crystal, symmetry, system, method, result
Hf5Zn, P4/mmm, -, DFT (LDA), DOS near EF (about ±0.2 eV) 1.181 states/eV per atom
HfPdPtAl, F-43m, -, DFT-HSE06, DOS near EF (about ±0.2 eV) 0.420 states/eV per atom; mean magnitude of the group velocity on the Fermi surface 6.074 10⁵ m/s
Sc4PSe3, I4/mmm, on the lattice of Sc4AsSe3, BEEF-vdW, DOS near EF (about ±0.2 eV) 0.477 states/eV per atom
V2Ni2Au, P4/mbm, -, DFT-HSE06, DOS near EF (about ±0.2 eV) 0.588 states/eV per atom
CrMoN2, P4/mmm, at 9 GPa, PBEsol+SOC, DOS near EF (about ±0.2 eV) 0.716 states/eV per atom; largest on-site spin moment 2.171 Bohr magnetons; maximum absolute local orbital moment 0.035 Bohr magnetons
SmSeF, R-3m, -, SOGGA, DOS near EF (about ±0.2 eV) 2.678 states/eV per atom; spin polarization P close to the Fermi level 99.83 %; largest on-site spin moment 5.183 Bohr magnetons
MoIr3Pt2, C2/m, -, DFT-PBEsol, "DOS near EF (about ±0.2 eV) 0.873 states/eV per atom; G_VRH 180.6 GPa; Hill-averaged Young's modulus 460.3 GPa; Poisson's ratio νH in the Hill approximation 0.274; speed of sound (longitudinal, polycrystalline) 5.349 km s⁻¹; aggregate shear-wave velocity VS 2.982 km s⁻¹"
Nb2MoRu, P4/mmm, with the lattice vectors of Nb2MoCo, DFT-PBEsol, DOS near EF (about ±0.2 eV) 0.491 states/eV per atom
GdPd2Si2, I4/mmm, -4.5% uniaxial strain along [001], DFT-r2SCAN, DOS near EF (about ±0.2 eV) 0.406 states/eV per atom; spin polarization P close to the Fermi level -7.68 %; largest on-site spin moment 6.820 Bohr magnetons; strain energy 13.67 meV/atom; uniaxial tensile stress (negative in compression) -5.923 GPa
BaCo6As2, P4/mmm, -, BEEF-vdW, DOS near EF (about ±0.2 eV) 1.109 states/eV per atom; spin polarization P close to the Fermi level -45.90 %; largest on-site spin moment 1.896 Bohr magnetons
MgTiAg4, Cmmm, +0.75% uniaxial strain along [100], HSE12, DOS near EF (about ±0.2 eV) 0.290 states/eV per atom; strain energy 0.508 meV/atom; uniaxial tensile stress (negative in compression) 1.276 GPa
Pt2Si, P6_3/mmc, -, DFT-PBEsol, DOS near EF (about ±0.2 eV) 0.408 states/eV per atom
Ca3PdGa3Ge2, P-62m, -, DFT (LDA), DOS near EF (about ±0.2 eV) 0.326 states/eV per atom
Hf2Cr, C2/m, -, DFT-PBEsol, "DOS near EF (about ±0.2 eV) 0.849 states/eV per atom; G_VRH 60.60 GPa; Hill-averaged Young's modulus 158.6 GPa; Poisson's ratio νH in the Hill approximation 0.308; speed of sound (longitudinal, polycrystalline) 4.149 km s⁻¹; aggregate shear-wave velocity VS 2.184 km s⁻¹"
TiMnCo4, F-43m, -, DFT (LDA), DOS near EF (about ±0.2 eV) 1.237 states/eV per atom; spin polarization P close to the Fermi level -44.43 %; largest on-site spin moment 3.207 Bohr magnetons
YNi4Cd, F-43m, +1% biaxial strain in the (001) plane, DFT (LDA), DOS near EF (about ±0.2 eV) 0.794 states/eV per atom